Simulation summary

AFQMC on cohesion (with the RPA's size correction) run on GaBePSe (space group #160) finished: atomisation energy per atom calculated with AFQMC = 3.885 eV/atom, fraction of the cohesive energy due to electron correlation = 38 %
AFQMC on cohesion (with the RPA's size correction) run on AlCuTe2 (space group #122) finished: atomisation energy per atom calculated with AFQMC = 3.466 eV/atom, fraction of the cohesive energy due to electron correlation = 46 %
AFQMC on cohesion (with the RPA's size correction) run on Ag2BaSe2 (space group #164) finished: atomisation energy per atom calculated with AFQMC = 3.563 eV/atom, fraction of the cohesive energy due to electron correlation = 41 %
AFQMC on cohesion (with the RPA's size correction) run on S (space group #148) finished: atomisation energy per atom calculated with AFQMC = 2.996 eV/atom, fraction of the cohesive energy due to electron correlation = 67 %; vs experiment: S (Fddd): cohesive energy = 66.1 kcal/mol, or 2.87 eV per atom (0 K)
AFQMC on cohesion (with the RPA's size correction) run on Sr2ZnN2 (space group I4/mmm) finished: atomisation energy per atom calculated with AFQMC = 3.541 eV/atom, fraction of the cohesive energy due to electron correlation = 57 %
AFQMC on cohesion (with the RPA's size correction) run on GeSi2O6 (space group C2) finished: atomisation energy per atom calculated with AFQMC = 5.973 eV/atom, fraction of the cohesive energy due to electron correlation = 32 %
AFQMC on cohesion (with the RPA's size correction) run on BeMgTe2 (space group #122) finished: atomisation energy per atom calculated with AFQMC = 3.236 eV/atom, fraction of the cohesive energy due to electron correlation = 34 %
AFQMC on cohesion (with the RPA's size correction) run on CaNaAsO4 (space group #63) finished: atomisation energy per atom calculated with AFQMC = 4.754 eV/atom, fraction of the cohesive energy due to electron correlation = 40 %